First-principles data

hybrid DFT (HSE06) gives Li2RhGa in F-43m a calculated band gap of 0.00 eV.